HSE06 on r²SCAN geometries gives an In atom (bonded to 5 O; 2.85 Å from the defect) at an O vacancy with one H 2.6 Å away (charge -1; as H on metal; the missing O was bonded to 3 In; the metals nearest to the vacant site are In at 1.6 Å, In at 2.2 Å, In at 2.5 Å, In at 2.8 Å and Ga at 3.0 Å) in In-Ga-O in the amorphous phase (In:Ga at. ratio 3:1) (remark: such values missed their lab check, which had only other elements; a learned potential made the glass; it may ionize in a larger cell; metals trap two of the electrons, and in HSE06 such forms are almost never as stable as charge +1; the sign means little, as η is near 1) a QCC C_Q for In-115 of -198 MHz.